Calculated properties

harmonic transition-state theory on rev-vdW-DF2 gives the reaction Al(N(CH3)2)Cl* → Al(N(CH3)2)* + Cl* on Al-terminated NiAl(100) (remark: this method missed its lab check on barriers) a log10 k_fwd (s⁻¹) at 200 °C of 6.9, a log10 k_fwd (s⁻¹) at 300 °C of 7.8, a log10 k_fwd (s⁻¹) at 400 °C of 8.4 and a log10 of the reverse reaction rate per site in s⁻¹ at unit coverages and 300 °C of 7.7.

harmonic transition-state theory on RPBE//rev-vdW-DF2 predicts that the reaction ScCl3* + SiH3* → ScCl2* + SiH3Cl* on Sc/Si-terminated ScSi(010) (axes c < a < b) (remark: no saddle was found on the path) has a log10(kf/s⁻¹) at 200 °C, per site at unit coverages of -12.5, a log10(kf/s⁻¹) at 300 °C, per site at unit coverages of -8.1, a log10(kf/s⁻¹) at 400 °C, per site at unit coverages of -4.9 and a log10 of the reverse reaction rate per site in s⁻¹ at unit coverages and 300 °C of 9.9.

harmonic transition-state theory on r²SCAN+rVV10//rev-vdW-DF2 predicts that the reaction Al(CH3)I* → AlI* + CH3* on Al/Cu-terminated η2-CuAl(001) (axes b < c < a) (remark: the same calculation in rev-vdW-DF2 missed its lab check on barriers) has a log10 k_fwd (s⁻¹) at 200 °C of 3.7, a log10 k_fwd (s⁻¹) at 300 °C of 5.2, a log10 k_fwd (s⁻¹) at 400 °C of 6.2 and a log10 of the reverse reaction rate per site in s⁻¹ at unit coverages and 300 °C of 5.6.

harmonic transition-state theory on RPBE//rev-vdW-DF2 gives the reaction Ti(CH3)2Cp2* → Ti(CH3)Cp2* + CH3* on Si-terminated C54-TiSi2(111) precovered with 13.2 H per nm² (1.82 nm² cell) (remark: the surface itself rearranges; the layer rearranges into a lower form than its reference; the layer has a lower arrangement that the search missed; counts from the reactant's rearranged layer; the top may be too high, as its layer is in a higher form than the reactant's; the search may have missed a lower arrangement of the layer; may include a further rebuilding of the surface; only an estimate, as no saddle converged; may be too fast, as any rise to the separated fragments isn't counted; the reactant is unbound in this method, so this means little) a log10 k_fwd (s⁻¹) at 200 °C of 3.5, a log10 k_fwd (s⁻¹) at 300 °C of 5.0 and a log10 k_fwd (s⁻¹) at 400 °C of 6.0.

harmonic transition-state theory on RPBE//rev-vdW-DF2 predicts that the reaction Ru(Me-amd)2(CO)2* → Ru(CH3NC(CH3)NCH2)(Me-amd)(CO)2* + H* on Al-terminated RuAl(100) precovered with 14.9 Al per nm² (1.61 nm² cell, Me-amd: N,N'-dimethylacetamidinate) (remark: the surface itself rearranges; the layer is metastable; may be too fast, as any rise to the separated fragments isn't counted; the reactant is unbound in this method, so this means little) has a log10 k_fwd (s⁻¹) at 200 °C of -1.9, a log10 k_fwd (s⁻¹) at 300 °C of 0.7 and a log10 k_fwd (s⁻¹) at 400 °C of 2.5.

harmonic transition-state theory on rev-vdW-DF2 gives the reaction IrO(EtCp)* → Ir(EtCp)* + O* on Ir(100) (remark: this method missed its lab check on barriers; an adsorbate's ring lies on the surface, and has nearly left its metal) a log10 k_fwd (s⁻¹) at 200 °C of 6.7, a log10 k_fwd (s⁻¹) at 300 °C of 7.7 and a log10 k_fwd (s⁻¹) at 400 °C of 8.4.

harmonic transition-state theory on rev-vdW-DF2 predicts that the splitting of surface-bound MoO(OH)Br2 into surface-bound MoO2Br2 and one hydrogen adatom on the molybdenum/silicon-terminated (110) face of tetragonal MoSi2 (remark: this method missed its lab check on barriers) has a log10 k_fwd (s⁻¹) at 200 °C of 5.6, a log10 k_fwd (s⁻¹) at 300 °C of 6.9, a log10 k_fwd (s⁻¹) at 400 °C of 7.8 and a log10 of the reverse reaction rate per site in s⁻¹ at unit coverages and 300 °C of 6.3.

harmonic transition-state theory on optB88-vdW//rev-vdW-DF2 gives *CH3OH → *CH3O + *H on N(CH3)2*-precovered Mo(321), 3.6 N(CH3)2* nm⁻² (1.11 nm² surface supercell) (remark: the same calculation in rev-vdW-DF2 missed its lab check on clean surfaces' barriers) a log10 k_fwd (s⁻¹) at 200 °C of 11.6, a log10 k_fwd (s⁻¹) at 300 °C of 11.8, a log10 k_fwd (s⁻¹) at 400 °C of 12.0 and a log10 of the reverse reaction rate per site in s⁻¹ at unit coverages and 300 °C of -4.4.

harmonic transition-state theory on optB88-vdW//rev-vdW-DF2 predicts that the conversion of Al(CH3)* + H* to Al* + CH4* over the rhodium (100) surface (remark: the same calculation in rev-vdW-DF2 missed its lab check on barriers) has a log10(kf/s⁻¹) at 200 °C, per site at unit coverages of -2.9, a log10(kf/s⁻¹) at 300 °C, per site at unit coverages of -0.2, a log10(kf/s⁻¹) at 400 °C, per site at unit coverages of 1.7 and a log10 of the reverse reaction rate per site in s⁻¹ at unit coverages and 300 °C of 2.0.

harmonic transition-state theory on RPBE//rev-vdW-DF2 gives SiHCl3* → SiCl3* + H* over Si-terminated TaSi2(10-12) in the presence of 7.9 CH3O per nm² (1.53 nm² surface supercell) (remark: the surface itself rearranges; the layer rearranges into a lower form than its reference; an adsorbed state may be short-lived; the layer has a lower arrangement that the search missed; counts from the reactant's rearranged layer; the search may have missed a lower arrangement of the layer; may include a further rebuilding of the surface; the barrier may be too low, as DFT didn't follow the whole path; may be too fast, as any rise to the separated fragments isn't counted; the reactant is unbound in this method, so this means little) a log10 k_fwd (s⁻¹) at 200 °C of 3.2, a log10 k_fwd (s⁻¹) at 300 °C of 4.9 and a log10 k_fwd (s⁻¹) at 400 °C of 6.1.

harmonic transition-state theory on rev-vdW-DF2 predicts that the decomposition of MoO2Cl* to MoO2* + Cl* over silicon-terminated Mo3Si(110) with preadsorbed oxygen (8.9 atoms/nm²) (1.35 nm² surface supercell) (remark: this method missed its lab check on clean surfaces' barriers; the surface itself rearranges; the layer rearranges into a higher form than its reference, and a lower one may exist; the layer has a lower arrangement that the search missed) has a log10 k_fwd (s⁻¹) at 200 °C of 2.1, a log10 k_fwd (s⁻¹) at 300 °C of 3.9 and a log10 k_fwd (s⁻¹) at 400 °C of 5.1.

harmonic transition-state theory on optB88-vdW//rev-vdW-DF2 predicts that Hf(NH3)F2* → Hf(NH2)F2* + H* on Hf/N-terminated HfN(100) (remark: the same calculation in rev-vdW-DF2 missed its lab check on barriers; the barrier may be too low, as DFT didn't follow the whole path) has a log10 k_fwd (s⁻¹) at 200 °C of 7.4, a log10 k_fwd (s⁻¹) at 300 °C of 8.1, a log10 k_fwd (s⁻¹) at 400 °C of 8.7 and a log10 of the reverse reaction rate per site in s⁻¹ at unit coverages and 300 °C of -2.1.

harmonic transition-state theory on RPBE//rev-vdW-DF2 predicts that the reaction Ta(N(CH3)2)2* → Ta(N(CH3)2)* + N(CH3)2* on Al-terminated Al3Ta(110) precovered with 17.2 Al per nm² (1.4 nm² surface supercell) (remark: a lower path, on which other bonds change too, may exist) has a log10 k_fwd (s⁻¹) at 200 °C of 5.6, a log10 k_fwd (s⁻¹) at 300 °C of 6.9 and a log10 k_fwd (s⁻¹) at 400 °C of 7.9.

harmonic transition-state theory on optB88-vdW//rev-vdW-DF2 gives TiCl4* → TiCl3* + Cl* over Al-terminated Al3Ti(110) in the presence of 5.7 C2H5 per nm² (1.4 nm² surface supercell) (remark: the same calculation in rev-vdW-DF2 missed its lab check on clean surfaces' barriers; the program warned about an electronic state; the layer rearranges into a higher form than its reference, and a lower one may exist; only an estimate, as no saddle converged; may be too fast, as any rise to the separated fragments isn't counted) a log10 k_fwd (s⁻¹) at 200 °C of -0.8, a log10 k_fwd (s⁻¹) at 300 °C of 1.6, a log10 k_fwd (s⁻¹) at 400 °C of 3.3 and a log10(reaction probability per collision from the gas) at 300 °C, site blocking by the layer ignored of -9.9.

harmonic transition-state theory on RPBE//rev-vdW-DF2 predicts that the reaction Al(C2H5)3* → Al(C2H5)2* + C2H5* on Al-terminated θ-CuAl2(001) precovered with 1.1 iPr-amd per nm² (1.83 nm² cell, iPr-amd: N,N'-diisopropylacetamidinate) (remark: the surface itself rearranges; the layer rearranges into a higher form than its reference, and a lower one may exist; no saddle was found on the path; may be too fast, as any rise to the separated fragments isn't counted; the reactant is unbound in this method, so this means little) has a log10 k_fwd (s⁻¹) at 200 °C of 12.3, a log10 k_fwd (s⁻¹) at 300 °C of 12.4 and a log10 k_fwd (s⁻¹) at 400 °C of 12.5.

harmonic transition-state theory on optB88-vdW//rev-vdW-DF2 predicts that the reaction Pt(CH2CHCH2)2* → Pt(CH2CHCH2)(CH2CHCH)* + H* on Si-terminated PtSi(011) (axes b < a < c) precovered with 3.8 CH3 per nm² (1.58 nm² surface supercell) (remark: the same calculation in rev-vdW-DF2 missed its lab check on clean surfaces' barriers; the layer rearranges into a higher form than its reference, and a lower one may exist; the barrier may be too high, as the path starts above the reactants' lowest state; the barrier may be too low, as DFT didn't follow the whole path; may be too fast, as any rise to the separated fragments isn't counted) has a log10 k_fwd (s⁻¹) at 200 °C of -0.4, a log10 k_fwd (s⁻¹) at 300 °C of 2.0 and a log10 k_fwd (s⁻¹) at 400 °C of 3.7.

harmonic transition-state theory on optB88-vdW//rev-vdW-DF2 predicts that the reaction Ni(CH2CHCH2)(Cp)* → Ni(CH2CHCH2)* + (Cp)* on Ni-terminated δ-Ni2Si(100) (axes b < a < c) (remark: the same calculation in rev-vdW-DF2 missed its lab check on barriers; an adsorbate's ring lies on the surface, and has nearly left its metal; the saddle has no imaginary mode on a rigid slab) has a log10 k_fwd (s⁻¹) at 200 °C of 10.8, a log10 k_fwd (s⁻¹) at 300 °C of 11.2 and a log10 k_fwd (s⁻¹) at 400 °C of 11.6.

harmonic transition-state theory on r²SCAN+rVV10//rev-vdW-DF2 predicts that the reaction CH2CCHC(CH2)OH* → CH2CCHC(CH2)O* + H* on Ni/Si-terminated NiSi(010) (axes b < a < c) (remark: the same calculation in rev-vdW-DF2 missed its lab check on barriers) has a log10 k_fwd (s⁻¹) at 200 °C of 8.1, a log10 k_fwd (s⁻¹) at 300 °C of 8.8, a log10 k_fwd (s⁻¹) at 400 °C of 9.3, a log10 of the reverse reaction rate per site in s⁻¹ at unit coverages and 300 °C of 0.3 and a log10 γ at 300 °C, γ = reaction probability per gas-surface collision of 0.0.

harmonic transition-state theory on r²SCAN+rVV10//rev-vdW-DF2 gives the reaction Ru(CH2CHCHCH2)(PhEt)* → Ru(CH2CHCHCH)(PhEt)* + H* on Ru(0001) precovered with 0.6 PhEt per nm² (1.59 nm² cell, PhEt: ethylbenzene) (remark: the same calculation in rev-vdW-DF2 missed its lab check on clean surfaces' barriers; a bond is so stretched that an adsorbate may be little more than its pieces; may be too fast, as any rise to the separated fragments isn't counted) a log10 k_fwd (s⁻¹) at 200 °C of 11.9, a log10 k_fwd (s⁻¹) at 300 °C of 12.0 and a log10 k_fwd (s⁻¹) at 400 °C of 12.0.

harmonic transition-state theory on RPBE//rev-vdW-DF2 predicts that the dissociation of adsorbed CH3N(C)CHCH(O)N(CH3)CH3 into adsorbed CH3N(C)CHCH(O)N(CH2)CH3 and H on Co(0001) has a log10 k_fwd (s⁻¹) at 200 °C of 1.9, a log10 k_fwd (s⁻¹) at 300 °C of 3.8, a log10 k_fwd (s⁻¹) at 400 °C of 5.2 and a log10 of the reverse reaction rate per site in s⁻¹ at unit coverages and 300 °C of 5.2.

harmonic transition-state theory on optB88-vdW//rev-vdW-DF2 predicts that the reaction Al(N(CH3)2)2(dmap)* → Al(N(CH3)2)(dmap)* + N(CH3)2* on Al-terminated Ni2Al3(10-11) (dmap: 1-dimethylamino-2-propoxide) (remark: the same calculation in rev-vdW-DF2 missed its lab check on barriers; the barrier may be far too high, as the path may not begin at the reactant's lowest pose) has a log10 k_fwd (s⁻¹) at 200 °C of 0.8, a log10 k_fwd (s⁻¹) at 300 °C of 2.8, a log10 k_fwd (s⁻¹) at 400 °C of 4.3, a log10 of the reverse reaction rate per site in s⁻¹ at unit coverages and 300 °C of -0.6 and a log10 γ at 300 °C, γ = reaction probability per gas-surface collision of 0.0.

harmonic transition-state theory on r²SCAN+rVV10//rev-vdW-DF2 predicts that CH3CCH* dissociation into CH3C* and CH* on the Co/Si-terminated CoSi2(110) surface (remark: the same calculation in rev-vdW-DF2 missed its lab check on barriers) has a log10 k_fwd (s⁻¹) at 200 °C of -7.3, a log10 k_fwd (s⁻¹) at 300 °C of -3.7, a log10 k_fwd (s⁻¹) at 400 °C of -1.2, a log10 of the reverse reaction rate per site in s⁻¹ at unit coverages and 300 °C of -3.1 and a log10 γ at 300 °C, γ = reaction probability per gas-surface collision of 0.0.

harmonic transition-state theory on rev-vdW-DF2 predicts that the reaction SiH3N(CH3)2* → SiH2N(CH3)2* + H* on Ru/Si-terminated CsCl-type RuSi(110) precovered with 6.2 CO per nm² (0.97 nm² cell) (remark: this method missed its lab check on clean surfaces' barriers; the surface itself rearranges; an adsorbed state may be short-lived; may be too fast, as any rise to the separated fragments isn't counted) has a log10 k_fwd (s⁻¹) at 200 °C of 7.1, a log10 k_fwd (s⁻¹) at 300 °C of 8.1 and a log10 k_fwd (s⁻¹) at 400 °C of 8.9.

harmonic transition-state theory on RPBE//rev-vdW-DF2 predicts that the surface reaction SiH3N(CH3)2* → N(CH3)2* + SiH3* on the Si termination of HfSi(210) indexed with b < c < a has a log10 k_fwd (s⁻¹) at 200 °C of 6.5, a log10 k_fwd (s⁻¹) at 300 °C of 7.6, a log10 k_fwd (s⁻¹) at 400 °C of 8.4, a log10 of the reverse reaction rate per site in s⁻¹ at unit coverages and 300 °C of 5.6 and a log10 γ at 300 °C, γ = reaction probability per gas-surface collision of -6.2.

harmonic transition-state theory on rev-vdW-DF2 predicts that the reaction TaH3(cyclo[CCHCHCHCH])(Cp)* → TaH3(Cp)* + cyclo[CCHCHCHCH]* on N-terminated ε-TaN(10-11) (remark: this method missed its lab check on barriers; an adsorbate's ring lies on the surface, and has nearly left its metal; the saddle has no imaginary mode on a rigid slab; the barrier may be too low, as DFT didn't follow the whole path) has a log10 k_fwd (s⁻¹) at 200 °C of 0.0, a log10 k_fwd (s⁻¹) at 300 °C of 2.5 and a log10 k_fwd (s⁻¹) at 400 °C of 4.2.

harmonic transition-state theory on optB88-vdW//rev-vdW-DF2 gives the dissociation of adsorbed SiHCl3 into adsorbed SiCl3 and H on Co/Si-terminated CoSi(100) with 20.5 preadsorbed Co atoms per nm² (1.17 nm² surface supercell) (remark: the same calculation in rev-vdW-DF2 missed its lab check on clean surfaces' barriers; it may split as it lands; the path may rise further; only an estimate, as no saddle converged; may be too fast, as any rise to the separated fragments isn't counted; further bonds break past the saddle) a log10 k_fwd (s⁻¹) at 200 °C of 7.7, a log10 k_fwd (s⁻¹) at 300 °C of 8.4 and a log10 k_fwd (s⁻¹) at 400 °C of 8.9.

harmonic transition-state theory on optB88-vdW//rev-vdW-DF2 predicts that the surface reaction ZrHBr3* + H* → ZrBr3* + H2* on D0₂₃-structured ZrAl3(110) terminated by Al (remark: the same calculation in rev-vdW-DF2 missed its lab check on barriers; only an estimate, as no saddle converged) has a log10(kf/s⁻¹) at 200 °C, per site at unit coverages of -3.3, a log10(kf/s⁻¹) at 300 °C, per site at unit coverages of -0.4, a log10(kf/s⁻¹) at 400 °C, per site at unit coverages of 1.6 and a log10 of the reverse reaction rate per site in s⁻¹ at unit coverages and 300 °C of 4.9.